At the HSE06 (relaxed in HSE06) level, V_O containing one H in amorphous In_3Al_1Zn_2O_x (remark: a learned potential made the glass; not checked against measurements; the RPA puts such levels lower in energy; some of its traps are shallow in r2SCAN, and may ionise in a larger cell; at some sites another trap is over 1 eV lower) shows a site-to-site variation (standard deviation) of the +1/-1 defect level of 0.15 eV and a σ of ε(+1/-1) over sites, after any downhill hop at each charge of 0.23 eV.

According to DD-PBE0, oxygen vacancy in amorphous In–W–O (In:W = 5:1) (remark: a learned potential made the glass; not checked against measurements; single trapped electrons weren't searched, and may be lower in hybrids; leaves out sites that trap nothing; at some sites another trap is over 1 eV lower) has a site-to-site variation (standard deviation) of the +2/0 defect level of 0.50 eV, a σ of ε(+2/0) over sites, after any downhill hop at each charge of 0.47 eV and a standard deviation across sites of the ε(+2/0) level, with the +2 and 0 states at the same site of 0.48 eV.

At the HSE06 level, H_i in a-In-Sn-O (In:Sn = 5:1) (remark: a learned potential made the glass; not checked against measurements; the RPA puts such levels lower in energy; some of its traps are shallow in r2SCAN, and may ionise in a larger cell) shows a site-to-site variation (standard deviation) of the +1/-1 defect level of 0.29 eV and a σ of ε(+1/-1) over sites, after any downhill hop at each charge of 0.29 eV.

According to DD-PBE0, an O vacancy in amorphous In-W-Zn oxide (In:W:Zn = 3:1:2) (remark: a learned potential made the glass; not checked against measurements; single trapped electrons weren't searched, and may be lower in hybrids; at some sites another trap is over 1 eV lower) has a standard deviation across sites of the ε(+2/0) level, with the +2 and 0 states at the same site of 0.34 eV.

At the DD-PBE0 level, interstitial H in amorphous In2O3 (in cells of 150 atoms) (remark: a learned potential made the glass; not checked against measurements) shows a standard deviation over sites of the (+1/-1) transition level (only hydride configurations counted for charge -1) of 0.19 eV.

At the HSE06 level, V_O defect in amorphous In-Mg-Zn oxide, In/Mg/Zn = 3/1/2 (remark: a learned potential made the glass; not checked against measurements; the RPA puts such levels lower in energy; leaves out sites that trap nothing; some of its traps are shallow in r2SCAN, and may ionise in a larger cell) shows a site-to-site variation (standard deviation) of the +2/0 defect level of 0.28 eV, a σ of ε(+2/0) over sites, after any downhill hop at each charge of 0.14 eV and a standard deviation across sites of the ε(+2/0) level, with the +2 and 0 states at the same site of 0.23 eV.

According to HSE06, chlorine substituting for oxygen in amorphous gallium zinc oxide with Ga:Zn = 5:1 (remark: a learned potential made the glass; not checked against measurements) has a site-to-site variation (standard deviation) of the +1/-1 defect level of 0.36 eV.

At the HSE06 (relaxed in HSE06) level, H_i in a-In-Si-O (In:Si = 14:1) (remark: a learned potential made the glass; not checked against measurements; the RPA puts such levels lower in energy; some of its traps are shallow in r2SCAN, and may ionise in a larger cell) shows a site-to-site variation (standard deviation) of the +1/-1 defect level of 0.23 eV and a σ of ε(+1/-1) over sites, after any downhill hop at each charge of 0.23 eV.